Calculated properties

triclinic Cu8Ga7WO16 (P1)
functional: DFT-r2SCAN
modulus of elasticity in shear: 33 GPa
Young's modulus: 89 GPa

monoclinic boron carbide (B4C) (Cm), Cu interstitial defect (Cu_{i})
functional: the study of a defect in DD-RSH-CAM (with r²SCAN's lattice and size correction)
acceptor charge transition level (CTL) of the defect above E_V in DD-RSH-CAM: 3.38 eV

Na2ZnAlF7 weberite
functional: DFT-r2SCAN
calculated E_g: 5.68 eV

orthorhombic Rb2Ag2HfS4 (C222)
functional: r²SCAN+rVV10
modulus of elasticity in shear: 14 GPa
Young's modulus: 37 GPa

monoclinic RbLiSnO2 (C2/m)
functional: DFT-HSE06
calculated E_g: 2.86 eV

tetragonal MgCdSn2P4 (I-4)
functional: DFT-HSE06
calculated minimum direct band gap: 1.67 eV

Bi24PdAs7S48 (P1)
functional: r²SCAN+rVV10
remark: the magnetic order is undecided
magnetization M: 0.01 μB per atom

tetragonal YNiB4 (I4/mmm), (112) facet, without spin polarization
functional: r²SCAN+rVV10
surface energy: 2.61 J/m^2